DFT results

Calculations on an O atom (bonded to 2 Ga and 1 Zn; 3.18 Å from the defect) at an O vacancy holding one H (charge -1; as H on metal; the missing O was bonded to 1 In, 1 Ga and 1 Zn; nearest metals Ga at 1.4 Å, In at 1.7 Å, Zn at 2.2 Å, Zn at 3.3 Å and In at 3.5 Å) in glassy InGaZnO₄ with r2SCAN (remark: not checked against measurements; a learned potential made the glass; metals trap two of the electrons, and in HSE06 such forms are almost never as stable as charge +1; without the cell's charged background, about 0.2 eV higher per unit of positive charge; with the core hole its sign may differ) yield an initial-state O 1s binding-energy shift (relative to its element's mean in the defect-free film) of -0.78 eV and an initial-state O 1s binding-energy shift (relative to the same atom without the defect) of 0.02 eV.